Computed values

With rev-vdW-DF2//r2SCAN+rVV10, we obtain for butanal adsorbed on amorphous SiO2 with 2.1 OSiMe3 and 2.1 OH per nm² (molecularly adsorbed at 0.69 per nm²) (remark: not checked against measurements; one small patch, and a learned potential made the glass; the surface is metastable, as it has a lower form; at best metastable, as a reacted form is lower in r2SCAN+rVV10) an adsorption energy, defined as E(adsorbate/surface) − E(surface) − E(free adsorbate) of -0.60 eV.

Calculations on TaCl5 on clean α-Al2O3(0001) (molecularly adsorbed at 0.73 per nm²) with r2SCAN+rVV10 (remark: not checked against measurements) yield an adsorption energy, defined as E(adsorbate/surface) − E(surface) − E(free adsorbate) of -2.98 eV.